DFT results

compound & symmetry & theory & thermal expansion along c at 300 K by r2SCAN [10⁻⁶/K] \\
\hline
orthorhombic NdRhIn$_{2}$ & Cmcm & r2SCAN, quasi-harmonic to first order & 16.6 \\
MgBaSi & P4/nmm, No. 129 & r2SCAN, quasi-harmonic to first order & 13.4 \\
Au2RhIn & P4/mmm & r2SCAN, quasi-harmonic to first order & 14.0 \\
MgVO3 & Cmcm & r2SCAN, quasi-harmonic to first order & 3.2 \\